Calculations on BiRuO3 [R3c] (-4.5% uniaxial strain along [0001]) with MACE-MPA-0 (machine-learned potential) yield a V/N of 12 Å³/atom.